DFT-PBEsol predicts that a Sn atom occupying a Sb lattice site (Sn_Sb) in Ga4P2AsSb in R3m (1 in 4) (remark: doubtful: the moment doesn't fit the electron count, so bands are partly filled on this k-mesh) has a net spin moment of the cell of 0.628 μB and a largest spin moment on one atom of 0.155 μB.
PET-MAD-S 1.6 (machine-learned potential) predicts that the (11-20) surface plane of ordered KCl0.5I0.5 in R-3m (9.1 Å film) has a surface energy of 0.23 J/m2.
DFT-PBEsol predicts that Zr2CuSe4 in Fd-3m has a density of states within about 0.4 eV of the Fermi level of 0.377 states/eV per atom.
DFT-PBE predicts that BaZrAl4Ge4 in P2/m has a volume of 22.0 Å³/atom.
DFT-PBEsol predicts that the (010) surface of PdNiSi2 in P21/m (8.5 Å film) has a work function of 4.80 eV.
DFT-PBE predicts that the (110) surface plane of YVRu2 in P4/mmm (8.7 Å film) has a density of states within about 0.2 eV of the Fermi level of 0.924 states/eV per atom.
DFT-PBEsol gives a neutral missing I atom (V_I) in Y3C2I in P-3m1 (24-atom cell) a calculated gap between filled and empty levels of 0.000 eV.
DFT-PBE gives a neutral O vacancy (site 5 of 8) in Be2Al3GaO8 in Pm (42-atom cell, from the pure elements) a defect formation energy of 6.15 eV.